First-principles data

Within HSE06+D3(BJ), C8H5ClN4 (space group P-1) (+1% biaxial strain in the (001) plane, other dimensions held) (remark: doubtful: a control may not isolate what it is meant to, or may not be quite as described) is found to have a calculated smallest direct gap of 4.000 eV.
Within DFT-r2SCAN, Sr3Sb2O8 (space group R-3m) (-1% biaxial strain in the (0001) plane) is found to have an ε_⊥ (normal to the (0001) plane) of 0.613 %.